Calculated properties

According to HISS, a near-interface Ge dangling bond (three O neighbours) with an extra Cl, GeO2 on Ge(001) (3.6 Å into the amorphous GeO2 from interface 2) (remark: one site in one model; shallow levels aren't counted; a lower structure may be missing) has a stable charge across the gap of Ge of 0.00 e.